Computed values

HSE predicts that the point defect Fe_Ga in zinc-blende GaAs (F-43m, cubic) (in its lowest form at each charge) has a relaxation volume (charge 0) of -0.1 Å³, a slope of the formation energy with tensile biaxial strain in the (001) plane (charge 0) of 1 meV/% and a slope of the formation energy with tensile strain under uniaxial stress along [110] (charge 0) of 0 meV/%.